Simulation summary

Q: What does r²SCAN+rVV10 give for the band of the antisymmetric Si-O stretch of O bonded to C and Si (mixed with the O-C stretch of CH3 bonded to O; 2 modes per cell) at the reacting site after the step O-H* + Si(nPr)(OMe)3 → O-Si(OMe)3* + C3H8 on (101) surface of α-cristobalite SiO2 with 4.9 Q³ silanols/nm² (1.6 nm² cell) (remark: the product may have lower forms)?
A: The avg. bond length (stretching bonds) is 1.623 Å, the axial component of the bond's Cartesian interatomic force constant is 26.0 eV/Å² and the relative weight of the specified vibration in the band is 50 %.

Task: estimate the DFT (PBEsol) result for the band of the symmetric C-H stretch of CH3 bonded to C (3 modes per cell) at the reacting site after the step N-H* + Hf(NEtMe)4 → N-Hf(NEtMe)3* + HNEtMe on Si(100)-(2×1), with one NH2 and one H on each dimer, and every NH2 on the same side of the row (1.2 nm² cell) (remark: the product may have lower forms).
Answer: avg. bond length (stretching bonds) 1.104 Å